Computed values

Compound & Space group & Method & Result \\
\hline
Np$_2$Tl$_3$O$_7$ & P-1, No. 2 & r2SCAN meta-GGA & nearest-neighbour bond length d(Np–O) 1.89 Å; nearest-neighbour bond length d(Tl–O) 2.61 Å \\
TaTi$_2$O$_6$ & P4$_2$nm, No. 102 & r2SCAN+U & nearest-neighbour bond length d(Ti–O) 1.93 Å; nearest-neighbour bond length d(Ta–O) 1.96 Å \\
ZrSc$_5$C$_4$ & C2/m, No. 12 & r2SCAN meta-GGA & nearest-neighbour bond length d(Sc–C) 2.24 Å; nearest-neighbour bond length d(Zr–C) 2.37 Å \\
RhBa$_4$ & P2/m, No. 10 & r2SCAN+rVV10 & nearest-neighbour bond length d(Ba–Rh) 2.97 Å \\
IrSm$_6$Br$_{10}$ & P-1, No. 2 & r2SCAN+rVV10 & nearest-neighbour bond length d(Sm–Ir) 2.68 Å; nearest-neighbour bond length d(Sm–Br) 2.84 Å \\
AmK$_2$O$_3$ & C2/m, No. 12 & r2SCAN meta-GGA & nearest-neighbour bond length d(Am–O) 2.23 Å; nearest-neighbour bond length d(K–O) 2.60 Å \\
Ta2Ru3Sn & Pmmm & r2SCAN meta-GGA & nearest-neighbour bond length d(Ta–Ru) 2.72 Å; nearest-neighbour bond length d(Ru–Sn) 2.79 Å \\
Cs2LiNpCl6 & Fm-3m & r2SCAN+rVV10 & nearest-neighbour bond length d(Li–Cl) 2.55 Å; nearest-neighbour bond length d(Np–Cl) 2.72 Å; nearest-neighbour bond length d(Cs–Cl) 3.73 Å \\
AgSc$_6$C$_4$ & Cmcm, No. 63 & r2SCAN meta-GGA & nearest-neighbour bond length d(Sc–C) 2.18 Å; nearest-neighbour bond length d(Sc–Ag) 2.85 Å \\
PtSrIO$_6$ & P312, No. 149 & r2SCAN meta-GGA & nearest-neighbour bond length d(Pt–O) 2.01 Å; nearest-neighbour bond length d(I–O) 2.03 Å; nearest-neighbour bond length d(Sr–O) 2.53 Å \\
Cs$_2$LiMnC$_6$N$_6$ & C2/m, No. 12 & r2SCAN meta-GGA & nearest-neighbour bond length d(C–N) 1.16 Å; nearest-neighbour bond length d(Mn–C) 1.96 Å; nearest-neighbour bond length d(Li–N) 2.21 Å; nearest-neighbour bond length d(Cs–N) 3.47 Å \\
Pt$_2$Y$_6$AsSe$_3$ & C2/m, No. 12 & r2SCAN meta-GGA & nearest-neighbour bond length d(Y–Pt) 2.82 Å; nearest-neighbour bond length d(Y–As) 2.86 Å; nearest-neighbour bond length d(Y–Se) 2.91 Å \\
Al$_2$Y$_3$Si$_2$ & Immm, No. 71 & r2SCAN meta-GGA & nearest-neighbour bond length d(Al–Si) 2.47 Å; nearest-neighbour bond length d(Y–Si) 3.00 Å; nearest-neighbour bond length d(Y–Al) 3.06 Å \\
Ra2BiF8 & Imm2 & r2SCAN meta-GGA & nearest-neighbour bond length d(Bi–F) 2.13 Å; nearest-neighbour bond length d(Ra–F) 2.73 Å \\
Mn$_3$Zr$_2$Ge & C2/m, No. 12 & r2SCAN meta-GGA & nearest-neighbour bond length d(Zr–Ge) 3.00 Å \\
UCe$_3$Rb$_3$Se$_8$ & R-3m, No. 166 & r2SCAN+rVV10 & nearest-neighbour bond length d(U–Se) 2.87 Å; nearest-neighbour bond length d(Ce–Se) 2.98 Å; nearest-neighbour bond length d(Rb–Se) 3.45 Å \\